Calculated properties

antimony interstitial in amorphous Ti47N33O20, seeded in the largest open-volume sites and relaxed, site-averaged by r²SCAN (remark: a learned potential made the glass) → Sb Bader charge in the transition state for the lowest-barrier migration hop -0.95 e, Bader volume of Sb at the transition state of the easiest hop 31.4 Å³, on-site magnetic moment of antimony at the saddle point of the lowest-activation-energy hop 0 Bohr magnetons, nearest-neighbor distance of Sb at the saddle point of the lowest-barrier hop 2.57 Å
α-cristobalite SiO2(101) with 4.9 single silanols per nm², Sb atom (in Cl2Sb; bonded to 2 Cl, and to O of the surface) of the adsorbed product of the step O-H* + SbCl3 → O-SbCl2* + HCl, coverage 0.61 per nm² by r2SCAN on r2SCAN+rVV10 geometries (remark: the product may have lower forms) → Sb Bader charge (ground state) 1.84 e
an extra Sb atom in amorphous Ti35Al15N50, relaxed from the largest voids, mean over sites by r²SCAN (remark: a learned potential made the glass) → net Bader charge on Sb in the relaxed resting position -1.04 e, Bader volume of Sb at its equilibrium site 29.8 Å³, m_Sb at the local minimum 0 Bohr magnetons, first-neighbour distance of the Sb atom at its local energy minimum 2.47 Å
HfN (space group Fm-3m), antimony diffusion by exchange with a vacancy, on the Hf sublattice, in a pair with one Hf vacancy by r²SCAN → QTAIM charge of Sb in the ground-state configuration 0.91 e, m_Sb, lowest-energy state 0 Bohr magnetons, ΔV_rel (ground state) 7.1 Å³, nearest antimony-nitrogen separation in the lowest-energy state 2.11 Å
Al2Au (space group Fm-3m), antimony diffusion by exchange with a vacancy, on the Al sublattice, in a pair with one Al vacancy by r²SCAN → Bader atomic charge of antimony in the transition-state configuration 0.12 e, m_Sb at the TS 0 Bohr magnetons, relaxation volume ΔV_rel at the transition state 8.9 Å³, minimum Sb-Au distance at the transition state 2.61 Å, minimum Sb-Al distance at the transition state 3.03 Å
Sb substituting for Ta in amorphous Ta50C25N25, site average by r²SCAN (remark: a learned potential made the glass) → Bader charge on the Sb atom 0.18 e, V_Bader(Sb) 20.0 Å³, local moment on the Sb atom 0 Bohr magnetons, nearest-neighbor distance of Sb 2.27 Å
ZrN (space group Fm-3m), Sb migration by the vacancy mechanism, on N's site, paired with a vacancy of N by r²SCAN → Bader atomic charge of antimony in the transition-state configuration -1.47 e, m_Sb at the TS 0 Bohr magnetons, relaxation volume ΔV_rel at the transition state 32.5 Å³, minimum Sb-Zr distance at the transition state 2.54 Å, minimum Sb-N distance at the transition state 3.11 Å
Fe (space group Im-3m), (100) cleavage with Sb replacing Fe atoms at the fracture plane, antimony sheet concentration 3.22/nm², equivalent to 1 in every 4 primitive planar cells, neutral supercell, to be split at an interlayer distance of 1.39 Å, Sb in the still intact crystal by GGA-PBEsol → Bader charge on Sb 0.01 e, minimum Sb-Fe distance 2.527 Å, atomic magnetic moment of antimony 0.09 Bohr magnetons, expansion perpendicular to the sheet 0.22 Å